Calculated properties

Formula	Case	Theory	Remark	Surface stress along the cell's 5.06 Å edge (positive if tensile) [N/m]	Surface stress perpendicular to the cell's 5.06 Å edge (positive if tensile) [N/m]	Magnitude of the shear surface stress along the cell's 5.06 Å edge [N/m]
free-standing (001) slab of polar orthorhombic (Pca21) ZrO2 with 2 cation layers	P ∥ c, OH⁻(ads) on the P+ face and H⁺(ads) on the P− face, 1 of each per 27 Å² cell	r2SCAN+rVV10	not checked against measurements; it may have no barrier to the lower form; only metastable	1.06	-0.54	2.37
freestanding Hf0.5Zr0.5O2 membrane with (112) faces and 8 cation layers, derived from the tetragonal P42/nmc polymorph	orientation given in the axes of a 3.6 × 3.6 × 5.2 Å cell, Hf planes alternating with Zr planes, 3 HF per surface, in-plane cell area 37 Å²	r2SCAN+rVV10	not checked against measurements; it may have no barrier to the lower form; only metastable	-0.70	-0.13	0.01